We ran DFT-r2SCAN on orthorhombic PbNi2Pr2 (Cmmm) and found that its atomic volume is 23 Å^3/atom.

We ran DFT-r2SCAN on orthorhombic AlSm3S6 (Cmc2_1) and found that its atomic volume is 24 Å^3/atom.

When trigonal La3AsP2 (P-3m1) is calculated with r2SCAN+rVV10, the atomic volume is 28 Å^3/atom.

When monoclinic HfCd2PbO6 (P2_1/c) is calculated with DFT-r2SCAN, the atomic volume is 13 Å^3/atom.